First-principles data

PBEsol ΔSCF on r2SCAN+rVV10 geometries gives a surface Ga atom (bonded to 4 O, and to 2 O of the adsorbate; 1.9 Å below the adsorbate-free surface's top heavy atom) beside the adsorbed product of the step OH* + CF3COOH → O2CCF3* + H2O on OH-terminated β-Ga2O3(010) with 5.8 terminal and 5.8 bridging hydroxyls per nm² (coverage = 0.73/nm2) (remark: its lab check passed, but had no case like this; its calibration, in a metal, may not carry over; the product may have lower forms) a core-level Ga 2p3/2 binding energy (from the vacuum level of the adsorbate-free surface, calibrated to one measured line) of 1122.46 eV.